With LAK on r2SCAN geometries, we obtain for the P63mc phase of ZnO incorporating 1.2×10²¹ Lu atoms per cm³ in place of 2.78% of its Zn atoms (non-SOC calculation, ordered array of neutral impurities, host at its undoped r2SCAN lattice constants) (remark: the same calculation in HSE06 missed its lab check) a Drude effective mass in the c direction of the dopant-free host with the same number of electrons in rigid bands of 0.458 m₀ and a m*_opt ⊥ c (undoped host, rigid bands, same n) of 0.475 m₀.
With TASK on r2SCAN geometries, we obtain for hexagonal SiC (4H, P6₃mc) containing 7.6×10²⁰ Ga atoms/cm³ in place of 1.56% of the Si atoms (r2SCAN cell dimensions of the dopant-free crystal, periodic neutral dopants, h site 4-fold coordinated by C, local point group 3m, spin-orbit effects excluded) (remark: the same calculation in HSE06 missed its lab check; another form is close in energy, and other methods may prefer it) an optical effective mass along c of the undoped host in the rigid-band approximation at the same hole concentration of 0.990 m₀ and a m*_opt ⊥ c (rigid-band model of the undoped host at the same hole density) of 1.08 m₀.
With LAK on r2SCAN geometries, we obtain for InGaZnO4 (R3m) with Si on 6.25% of the Zn sites (7.7×10²⁰ cm⁻³) (crystal with Ga and Zn in separate layers, periodic array of neutral dopants, at the undoped r2SCAN lattice, site symmetry m, no spin-orbit coupling) (remark: the same calculation in HSE06 missed its lab check) a Drude effective mass in the c direction of the dopant-free host with the same number of electrons in rigid bands of 0.604 m₀ and a m*_opt ⊥ c (undoped host, rigid bands, same n) of 0.456 m₀.
With LAK on r2SCAN+rVV10 geometries, we obtain for 2H-MoSe2 (P63/mmc) substitutionally doped with tantalum to 6.7×10²⁰ cm⁻³ (4.17% of the molybdenum sites) (layered bulk, periodic dopants (q = 0), undoped r2SCAN+rVV10 cell, w/o SOC) (remark: the same calculation in HSE06 missed its lab check) an optical effective mass along c of the undoped host in the rigid-band approximation at the same hole concentration of 1.26 m₀ and a m*_opt ⊥ c (rigid-band model of the undoped host at the same hole density) of 0.896 m₀.
Calculations on P42/mnm SnO2 containing 5.7×10²⁰ Ta atoms/cm³ in place of 2.08% of the Sn atoms (non-SOC calculation, ordered array of neutral impurities, host at its undoped r2SCAN lattice constants) with DFT-r2SCAN (remark: the same calculation in HSE06 missed its lab check) yield a Drude effective mass in the c direction of the dopant-free host with the same number of electrons in rigid bands of 0.303 m₀ and a m*_opt ⊥ c (undoped host, rigid bands, same n) of 0.369 m₀.
Calculations on 2H-phase MoSe2 (P63/mmc) with 12.5% substitution of Ta for Mo (dopant density 2.0×10²¹ cm⁻³) (layered bulk, periodic dopants (q = 0), undoped r2SCAN+rVV10 cell, w/o SOC) with HSE06 on r2SCAN+rVV10 geometries (remark: this method missed its lab check) yield an optical effective mass along c of the undoped host in the rigid-band approximation at the same hole concentration of 1.57 m₀ and a m*_opt ⊥ c (rigid-band model of the undoped host at the same hole density) of 0.816 m₀.
Calculations on Si3Ge (P-4m2) with a substitutional Te concentration of 7.5×10²⁰/cm³ (2.08% of Si lattice sites) (ordered alloy, periodic array of neutral dopants, site beside 2 Si and 2 Ge, at the undoped r2SCAN lattice, site symmetry mm2, no spin-orbit coupling) with DFT-r2SCAN (remark: the same calculation in HSE06 missed its lab check; another form is close in energy, and other methods may prefer it) yield a Drude effective mass in the c direction of the dopant-free host with the same number of electrons in rigid bands of 0.491 m₀ and a m*_opt ⊥ c (undoped host, rigid bands, same n) of 0.447 m₀.
With LAK on r2SCAN geometries, we obtain for GaN (P63mc) with Ge on 1.39% of the Ga sites (6.1×10²⁰ cm⁻³) (periodic array of neutral dopants, at the undoped r2SCAN lattice, no spin-orbit coupling) (remark: the same calculation in HSE06 missed its lab check) a Drude effective mass in the c direction of the dopant-free host with the same number of electrons in rigid bands of 0.346 m₀ and a m*_opt ⊥ c (undoped host, rigid bands, same n) of 0.388 m₀.
Calculations on 2H-WS2 (P63/mmc) with Cl on 6.25% of the S sites (2.3×10²¹ cm⁻³) (bulk layered crystal, periodic array of neutral dopants, at the undoped r2SCAN+rVV10 lattice, no spin-orbit coupling) with LAK on r2SCAN+rVV10 geometries (remark: the same calculation in HSE06 missed its lab check; dopant states pin the Fermi level, so the carrier count is an estimate) yield a Drude effective mass in the c direction of the dopant-free host with the same number of electrons in rigid bands of 0.732 m₀ and a m*_opt ⊥ c (undoped host, rigid bands, same n) of 0.593 m₀.
Calculations on Si3Ge (P-4m2) with As on 2.08% of the Si sites (7.5×10²⁰ cm⁻³) (ordered alloy, periodic array of neutral dopants, site beside 2 Si and 2 Ge, at the undoped r2SCAN lattice, site symmetry mm2, no spin-orbit coupling) with TASK on r2SCAN geometries (remark: the same calculation in HSE06 missed its lab check; another form is close in energy, and other methods may prefer it) yield a Drude effective mass in the c direction of the dopant-free host with the same number of electrons in rigid bands of 0.404 m₀ and a m*_opt ⊥ c (undoped host, rigid bands, same n) of 0.450 m₀.
With TASK on r2SCAN geometries, we obtain for GaN in the P63mc structure containing 9.2×10²⁰ zinc impurities per cubic centimeter on 2.08% of the gallium lattice positions (non-SOC calculation, ordered array of neutral impurities, host at its undoped r2SCAN lattice constants) (remark: the same calculation in HSE06 missed its lab check) an optical effective mass along c of the undoped host in the rigid-band approximation at the same hole concentration of 1.43 m₀ and a m*_opt ⊥ c (rigid-band model of the undoped host at the same hole density) of 1.40 m₀.
Calculations on Si3Ge (P-4m2) with a substitutional As concentration of 3.8×10²⁰/cm³ (3.12% of Ge lattice sites) (ordered alloy, neutral dopants in a periodic supercell, undoped r2SCAN lattice parameters, without SOC) with DFT-r2SCAN (remark: the same calculation in HSE06 missed its lab check) yield a Drude effective mass in the c direction of the dopant-free host with the same number of electrons in rigid bands of 0.362 m₀ and a m*_opt ⊥ c (undoped host, rigid bands, same n) of 0.479 m₀.
Calculations on Si3Ge (P-4m2) with a substitutional Al concentration of 7.5×10²⁰/cm³ (6.25% of Ge lattice sites) (ordered alloy, neutral dopants in a periodic supercell, undoped r2SCAN lattice parameters, without SOC) with HSE06 on r2SCAN geometries (remark: this method missed its lab check) yield an optical effective mass along c of the undoped host in the rigid-band approximation at the same hole concentration of 0.347 m₀ and a m*_opt ⊥ c (rigid-band model of the undoped host at the same hole density) of 0.349 m₀.
Calculations on SnO2 (P42/mnm) with Sb on 2.08% of the Sn sites (5.7×10²⁰ cm⁻³) (periodic array of neutral dopants, at the undoped r2SCAN lattice, no spin-orbit coupling) with TASK on r2SCAN geometries (remark: the same calculation in HSE06 missed its lab check) yield a Drude effective mass in the c direction of the dopant-free host with the same number of electrons in rigid bands of 0.317 m₀ and a m*_opt ⊥ c (undoped host, rigid bands, same n) of 0.383 m₀.
Calculations on W-doped InGaZnO4 (R3m, 11.1% of Zn sites substituted, 1.4×10²¹ cm⁻³) (crystal with separate Ga and Zn layers, neutral dopants in a periodic supercell, undoped r2SCAN lattice parameters, Cs site symmetry, without SOC) with TASK on r2SCAN geometries (remark: the same calculation in HSE06 missed its lab check) yield a Drude effective mass in the c direction of the dopant-free host with the same number of electrons in rigid bands of 1.08 m₀ and a m*_opt ⊥ c (undoped host, rigid bands, same n) of 0.531 m₀.
Calculations on P42/mnm SnO2 with [Ta_Sn] = 1.1×10²¹ cm⁻³ (4.17% of Sn sites) (non-SOC calculation, ordered array of neutral impurities, host at its undoped r2SCAN lattice constants) with DFT-r2SCAN (remark: the same calculation in HSE06 missed its lab check) yield a Drude effective mass in the c direction of the dopant-free host with the same number of electrons in rigid bands of 0.356 m₀ and a m*_opt ⊥ c (undoped host, rigid bands, same n) of 0.435 m₀.
Calculations on GaN in the P63mc structure containing 9.2×10²⁰ selenium impurities per cubic centimeter on 2.08% of the nitrogen lattice positions (non-SOC calculation, ordered array of neutral impurities, host at its undoped r2SCAN lattice constants) with LAK on r2SCAN geometries (remark: the same calculation in HSE06 missed its lab check) yield a Drude effective mass in the c direction of the dopant-free host with the same number of electrons in rigid bands of 0.390 m₀ and a m*_opt ⊥ c (undoped host, rigid bands, same n) of 0.437 m₀.
With DFT-r2SCAN, we obtain for InGaZnO4 (space group R3m) with 6.25% Hf substitution on the Ga sublattice (7.7×10²⁰ cm⁻³) (layered Ga/Zn ordering, periodically repeated neutral impurities, r2SCAN lattice of the pure host crystal, spin-orbit coupling not included) (remark: the same calculation in HSE06 missed its lab check) a Drude effective mass in the c direction of the dopant-free host with the same number of electrons in rigid bands of 0.395 m₀ and a m*_opt ⊥ c (undoped host, rigid bands, same n) of 0.389 m₀.
Calculations on Hf-doped InGaZnO4 (R3m, 25% of Zn sites substituted, 3.1×10²¹ cm⁻³) (layered Ga/Zn ordering, periodically repeated neutral impurities, r2SCAN lattice of the pure host crystal, spin-orbit coupling not included) with DFT-r2SCAN (remark: the same calculation in HSE06 missed its lab check) yield a Drude effective mass in the c direction of the dopant-free host with the same number of electrons in rigid bands of 1.07 m₀ and a m*_opt ⊥ c (undoped host, rigid bands, same n) of 0.707 m₀.
Calculations on 4H-SiC (P63mc) with a substitutional As concentration of 3.0×10²¹/cm³ (6.25% of Si lattice sites) (ordered array of neutral impurities on quasi-cubic (k) sites, 4 nearest-neighbor C, pure host's r2SCAN lattice, local symmetry 3m, spin-orbit coupling neglected) with TASK on r2SCAN geometries (remark: the same calculation in HSE06 missed its lab check; another form is close in energy, and other methods may prefer it) yield a Drude effective mass in the c direction of the dopant-free host with the same number of electrons in rigid bands of 1.26 m₀ and a m*_opt ⊥ c (undoped host, rigid bands, same n) of 0.376 m₀.
Calculations on 2H-MoSe2 (P63/mmc) substitutionally doped with niobium to 5.0×10²⁰ cm⁻³ (3.12% of the molybdenum sites) (layered bulk, periodic dopants (q = 0), undoped r2SCAN+rVV10 cell, w/o SOC) with TASK on r2SCAN+rVV10 geometries (remark: the same calculation in HSE06 missed its lab check) yield an optical effective mass along c of the undoped host in the rigid-band approximation at the same hole concentration of 1.30 m₀ and a m*_opt ⊥ c (rigid-band model of the undoped host at the same hole density) of 0.833 m₀.
Calculations on P42/mnm SnO2 with [Cl_O] = 1.1×10²¹ cm⁻³ (2.08% of O sites) (neutral dopants in a periodic supercell, undoped r2SCAN lattice parameters, C2v site symmetry, without SOC) with DFT-r2SCAN (remark: the same calculation in HSE06 missed its lab check; another form is close in energy, and other methods may prefer it) yield a Drude effective mass in the c direction of the dopant-free host with the same number of electrons in rigid bands of 0.356 m₀ and a m*_opt ⊥ c (undoped host, rigid bands, same n) of 0.435 m₀.
With LAK on r2SCAN geometries, we obtain for Si3Ge:Ga (P-4m2, 4.17% of Si sites, [Ga] = 1.5×10²¹ cm⁻³) (ordered alloy, periodic array of neutral dopants, site beside 2 Si and 2 Ge, at the undoped r2SCAN lattice, site symmetry mm2, no spin-orbit coupling) (remark: the same calculation in HSE06 missed its lab check; another form is close in energy, and other methods may prefer it) an optical effective mass along c of the undoped host in the rigid-band approximation at the same hole concentration of 0.390 m₀ and a m*_opt ⊥ c (rigid-band model of the undoped host at the same hole density) of 0.388 m₀.
With TASK on r2SCAN geometries, we obtain for the P63mc phase of ZnO incorporating 1.2×10²¹ Ge atoms per cm³ in place of 2.78% of its Zn atoms (non-SOC calculation, ordered array of neutral impurities, host at its undoped r2SCAN lattice constants) (remark: the same calculation in HSE06 missed its lab check) a Drude effective mass in the c direction of the dopant-free host with the same number of electrons in rigid bands of 0.528 m₀ and a m*_opt ⊥ c (undoped host, rigid bands, same n) of 0.550 m₀.
Calculations on Ge-doped InGaZnO4 (R3m, 25% of Ga sites substituted, 3.1×10²¹ cm⁻³) (layered Ga/Zn ordering, periodically repeated neutral impurities, r2SCAN lattice of the pure host crystal, spin-orbit coupling not included) with DFT-r2SCAN (remark: the same calculation in HSE06 missed its lab check) yield a Drude effective mass in the c direction of the dopant-free host with the same number of electrons in rigid bands of 1.01 m₀ and a m*_opt ⊥ c (undoped host, rigid bands, same n) of 0.561 m₀.
Calculations on Si3Ge (P-4m2) with a substitutional Ga concentration of 7.5×10²⁰/cm³ (2.08% of Si lattice sites) (ordered alloy, periodic array of neutral dopants, site beside 2 Si and 2 Ge, at the undoped r2SCAN lattice, site symmetry mm2, no spin-orbit coupling) with LAK on r2SCAN geometries (remark: the same calculation in HSE06 missed its lab check; another form is close in energy, and other methods may prefer it) yield an optical effective mass along c of the undoped host in the rigid-band approximation at the same hole concentration of 0.359 m₀ and a m*_opt ⊥ c (rigid-band model of the undoped host at the same hole density) of 0.358 m₀.
Calculations on GaN in the P63mc structure containing 6.1×10²⁰ magnesium impurities per cubic centimeter on 1.39% of the gallium lattice positions (non-SOC calculation, ordered array of neutral impurities, host at its undoped r2SCAN lattice constants) with LAK on r2SCAN geometries (remark: the same calculation in HSE06 missed its lab check) yield an optical effective mass along c of the undoped host in the rigid-band approximation at the same hole concentration of 1.55 m₀ and a m*_opt ⊥ c (rigid-band model of the undoped host at the same hole density) of 1.46 m₀.
With DFT-r2SCAN, we obtain for Si3Ge (P-4m2) with a substitutional In concentration of 1.9×10²⁰/cm³ (1.56% of Ge lattice sites) (ordered alloy, neutral dopants in a periodic supercell, undoped r2SCAN lattice parameters, without SOC) (remark: the same calculation in HSE06 missed its lab check) an optical effective mass along c of the undoped host in the rigid-band approximation at the same hole concentration of 0.312 m₀ and a m*_opt ⊥ c (rigid-band model of the undoped host at the same hole density) of 0.317 m₀.
Calculations on Si3Ge (P-4m2) with Sb on 3.12% of the Ge sites (3.8×10²⁰ cm⁻³) (ordered alloy, periodic array of neutral dopants, at the undoped r2SCAN lattice, no spin-orbit coupling) with TASK on r2SCAN geometries (remark: the same calculation in HSE06 missed its lab check) yield a Drude effective mass in the c direction of the dopant-free host with the same number of electrons in rigid bands of 0.345 m₀ and a m*_opt ⊥ c (undoped host, rigid bands, same n) of 0.496 m₀.
Calculations on 4H-SiC (P63mc) with a substitutional Al concentration of 1.3×10²¹/cm³ (2.78% of Si lattice sites) (r2SCAN cell dimensions of the dopant-free crystal, periodic neutral dopants, h site 4-fold coordinated by C, local point group 3m, spin-orbit effects excluded) with TASK on r2SCAN geometries (remark: the same calculation in HSE06 missed its lab check; another form is close in energy, and other methods may prefer it) yield an optical effective mass along c of the undoped host in the rigid-band approximation at the same hole concentration of 0.923 m₀ and a m*_opt ⊥ c (rigid-band model of the undoped host at the same hole density) of 1.07 m₀.
Calculations on 2H-MoS2 (P63/mmc) with P on 1% of the S sites (3.7×10²⁰ cm⁻³) (bulk layered crystal, periodic array of neutral dopants, at the undoped r2SCAN+rVV10 lattice, no spin-orbit coupling) with TASK on r2SCAN+rVV10 geometries (remark: the same calculation in HSE06 missed its lab check) yield an optical effective mass along c of the undoped host in the rigid-band approximation at the same hole concentration of 0.874 m₀ and a m*_opt ⊥ c (rigid-band model of the undoped host at the same hole density) of 0.703 m₀.
With LAK on r2SCAN geometries, we obtain for GaN (P63mc) with S on 2.08% of the N sites (9.2×10²⁰ cm⁻³) (periodic array of neutral dopants, at the undoped r2SCAN lattice, no spin-orbit coupling) (remark: the same calculation in HSE06 missed its lab check) a Drude effective mass in the c direction of the dopant-free host with the same number of electrons in rigid bands of 0.390 m₀ and a m*_opt ⊥ c (undoped host, rigid bands, same n) of 0.437 m₀.